Formula & Symmetry & Functional & Result \\
\hline
gallium telluride & Cm & DFT-LDA & highest zone-center phonon frequency of the computed cell 289.1 1/cm \\
In$_{4}$P$_{2}$NSb & Pmm2 & r2SCAN meta-GGA & highest zone-center phonon frequency of the computed cell 487.7 1/cm; mixing enthalpy with respect to Pmm2 In$_{4}$N$_{3}$Sb and Pmm2 In$_{4}$P$_{3}$Sb 32.46 meV/atom \\